Calculated properties

formula  space group  system  theory  remark  relaxed ΔW_sep per Bi atom (bulk-to-surface E_seg, negative if embrittling) [eV]  relative shift of the relaxed separation work from the pure-crystal value [%]  relaxed W_sep (total for the two surfaces) [J/m^2]
hexagonal AlN  P63mc, hexagonal  (10-10) cleavage through a layer of substitutional Bi on N sites, wurtzite, 1.62 Bi atoms/nm² (1 per 4 primitive surface cells), charge-neutral supercell, cleaved across an interlayer spacing of 1.79 Å, both faces terminated by Al and N  PBEsol on rescaled r2SCAN geometries  not checked against measurements; may depend on the slab's thickness  -7.25  -39.9  2.82